Calculated properties

H at the (10-11)[1-210] symmetric tilt grain boundary in hcp Ru, interstitial, 7.6 solute atoms per nm²
functional: PBEsol + Landauer transport
remark: the same calculation in r2SCAN missed its lab check on pure metals' clean boundaries
solute contribution to the specific grain boundary resistance: 0.076 fΩ m²
ASR (area-specific resistance): 0.360 fΩ m²
⟨R⟩, average electron reflection probability: 36.8 %
Landauer conductance per unit cross-sectional area: 1.022 ×10¹⁵ S/m²